First-principles data

Ca/Zr co-substituted wurtzite AlN with cation-site fractions of 8.33% Ca and 8.33% Zr, (0001) film biaxially strained by -3%, one Al40Ca4Zr4N48 SQS, P reversal in 48 f.u., lowest path found, path unconstrained by HSE06 on r²SCAN+rVV10 geometries (remark: not checked against measurements) → activation barrier for ferroelectric switching 76.3 meV per formula unit
wurtzite Al0.67Sc0.33N with 8.33% Si on the cation sublattice and 8.33% C on the anion sublattice, zero stress, single Al28Sc16Si4C4N44 SQS, lowest-energy unconstrained switching path found, 48 f.u. reversed by LDA (remark: not checked against measurements) → activation barrier for ferroelectric switching 63.2 meV per formula unit
polar orthorhombic (Pca21) ZrO2, (101) film at -2% biaxial strain, lowest unconstrained path found for polarization reversal in 32 formula units by HSE06 on r²SCAN+rVV10 geometries (remark: not checked against measurements) → activation barrier for ferroelectric switching 54.2 meV per formula unit
polar Pca2₁ ZrO2 containing Tb on 6.25% of cation sites together with compensating O-site vacancies on 1.56% of O sites, fully relaxed, one Zr30Tb2O63 SQS, uniform switching through the tetragonal P4_2/nmc structure by PBEsol (remark: not checked against measurements) → activation barrier for ferroelectric switching 27.4 meV per formula unit, total energy change on polarization reversal with the dopant configuration frozen 12.8 meV per formula unit, P_s along c (ΔP/2) 48.8 μC cm⁻²
wurtzite GaN with Zn on 6.25% of the cation sites and W on 2.08% of the cation sites, stress-free, one quasi-random Ga44Zn3WN48 cell, lowest unconstrained path found for polarization reversal in 48 formula units by HSE06 on r²SCAN+rVV10 geometries (remark: not checked against measurements) → activation barrier for ferroelectric switching 100.1 meV per formula unit
polar orthorhombic (Pca21) Hf0.75Zr0.25O2 with Ge on 6.25% of the cation sites, stress-free, one quasi-random Hf23Zr7Ge2O64 cell, uniform polarization reversal with the polar and spacer layers swapping roles by HSE06 on r²SCAN+rVV10 geometries (remark: not checked against measurements; may be too low, as this method's own top may lie elsewhere; another path to the same state is lower) → activation barrier for ferroelectric switching 9.3 meV per formula unit
Be/Ti co-substituted wurtzite AlN with cation-site fractions of 4.17% Be and 4.17% Ti, zero stress, single Al44Be2Ti2N48 SQS, lowest-energy unconstrained switching path found, 48 f.u. reversed by r2SCAN (remark: not checked against measurements) → activation barrier for ferroelectric switching 80.3 meV per formula unit
Hf0.5Zr0.5O2 (polar orthorhombic, Pca2_1) co-doped with Al on 6.25% and Ti on 3.12% of cation sites, with charge-compensating vacancies on 1.56% of the O sublattice, fully relaxed, one Zr15Hf14Al2TiO63 SQS, uniform shift-across (SA) switching path through Pbcm, O passing through the cation planes by LDA (remark: not checked against measurements) → activation barrier for ferroelectric switching 132.6 meV per formula unit, total energy change on polarization reversal with the dopant configuration frozen 10.0 meV per formula unit, P_s along c (ΔP/2) 73.2 μC cm⁻²
polar orthorhombic (Pca21) Hf0.5Zr0.5O2 with Sc on 3.12% of the cation sites and F on 1.56% of the anion sites, stress-free, one quasi-random Zr16Hf15ScO63F cell, uniform polarization reversal through the tetragonal structure by PBEsol (remark: not checked against measurements) → activation barrier for ferroelectric switching 60.3 meV per formula unit, total energy change on polarization reversal with the dopant configuration frozen 4.4 meV per formula unit, P_s along c (ΔP/2) 53.1 μC cm⁻²
polar Pca2₁ HfO2 containing Y on 6.25% of cation sites together with compensating O-site vacancies on 1.56% of O sites, uniform cation-plane-crossing switching path through Pbcm (oxygen crosses), (001) film, ε_biax = +1%, one quasirandom Hf30Y2O63 cell by PBEsol (remark: not checked against measurements) → activation barrier for ferroelectric switching 167.5 meV per formula unit, total energy change on polarization reversal with the dopant configuration frozen 3.2 meV per formula unit, P_s along c (ΔP/2) 67.9 μC cm⁻²
wurtzite Al0.75Sc0.25N with Mg on 4.17% of the cation sites and Hf on 4.17% of the cation sites, stress-free, one quasi-random Al32Sc12Hf2Mg2N48 cell, lowest unconstrained path found for polarization reversal in 48 formula units by PBEsol (remark: not checked against measurements) → activation barrier for ferroelectric switching 64.6 meV per formula unit
Zn/Zr co-substituted wurtzite AlN with cation-site fractions of 16.7% Zn and 16.7% Zr, (0001) film with ε_xx = ε_yy = +1% in the film plane, one Al32Zn8Zr8N48 SQS supercell, all dipoles reversed together via the layered hexagonal structure by r²SCAN+rVV10 (remark: not checked against measurements) → activation barrier for ferroelectric switching 254.5 meV per formula unit, total energy change on polarization reversal with the dopant configuration frozen -7.8 meV per formula unit, P_s along c (ΔP/2) 113.3 μC cm⁻²
Sr/Hf co-substituted wurtzite AlN with cation-site fractions of 8.33% Sr and 8.33% Hf, zero stress, single Al40Sr4Hf4N48 SQS, lowest-energy unconstrained switching path found, 48 f.u. reversed by PBEsol (remark: not checked against measurements) → activation barrier for ferroelectric switching 75.5 meV per formula unit
wurtzite Zn0.67Mg0.33O with Si on 2.08% of the cation sites and compensating vacancies on 2.08% of the cation sites, stress-free, one quasi-random Zn30Mg16SiO48 cell, uniform polarization reversal through the layered hexagonal structure by HSE06 on r²SCAN+rVV10 geometries (remark: not checked against measurements) → activation barrier for ferroelectric switching 62.1 meV per formula unit
wurtzite Al0.75Sc0.25N with Be on 2.08% of the cation sites and O on 2.08% of the anion sites, stress-free, one quasi-random Al35Sc12BeN47O cell, lowest unconstrained path found for polarization reversal in 48 formula units by r2SCAN (remark: not checked against measurements) → activation barrier for ferroelectric switching 64.6 meV per formula unit
Ca/Si co-substituted wurtzite GaN with cation-site fractions of 16.7% Ca and 16.7% Si, (0001) film biaxially strained by 0%, one Ga32Ca8Si8N48 SQS, P reversal in 48 f.u., lowest path found, path unconstrained by HSE06 on r²SCAN+rVV10 geometries (remark: not checked against measurements) → activation barrier for ferroelectric switching 84.8 meV per formula unit